First-principles data

Cs<sub>2</sub>SeF<sub>2</sub>Cl<sub>4</sub> in I4/mmm, no. 139, +1.5% [110] uniaxial strain by LDA → energy relative to the unstrained cell 0.361 meV/atom, uniaxial stress, positive in tension 0.329 GPa
La<sub>2</sub>YSc in Pmmm, no. 47 by HSE06 → density of states within about 0.2 eV of the Fermi level 0.860 states/eV per atom, mean Fermi velocity 4.365 10⁵ m/s
WRhCu<sub>2</sub> in P4/mmm, no. 123 by HISS (remark: doubtful: it relaxed to a cell whose proportions differ from the given one's by over 8%) → calculated band gap 0.00 eV
ZrPtS<sub>3</sub>Te in P3m1, no. 156 by rVV10 → elastic constant C33 42.21 GPa, elastic constant C44 10.14 GPa, Poisson's ratio (Hill average) 0.278